Calculated properties

Task: estimate the r2SCAN+rVV10 result for the reaction Ge2H6(g) → GeH3* + GeH3* (dissociative adsorption) at the two atoms of the upper terrace's last dimer (bare Si and bare Si) on otherwise H-terminated Si(001)-(2×1) with rebonded SB steps (in-plane supercell area 4.73 nm²) (remark: not checked against measurements).
Answer: ΔE_ads before reaction (negative if bound) -0.38 eV and energy of reaction from isolated reactants to product, at the best site identified -2.52 eV

Q: What does HSE06-D3(BJ)//r2SCAN+rVV10 with a ωB97M-V cluster correction give for the reaction O-MoCl4* + H2O → O-MoCl3(OH)* + HCl (co-reactant's ligand exchange; following O-H* + MoCl5 → O-MoCl4* + HCl; the grafted Mo is bonded to one O of the surface) on α-cristobalite SiO2(101) with single silanols (one OH per surface Si) at 4.9 per nm² (in-plane supercell area 1.63 nm²) (remark: not checked against measurements)?
A: The ΔE_ads before reaction (negative if bound) is -1.01 eV, the reaction energy ΔE, separated reactants → separated products is 0.13 eV, the energy of reaction from isolated reactants to adsorbed products, before any product desorbs is -0.29 eV and the desorption energy of the gas-phase product is 0.42 eV.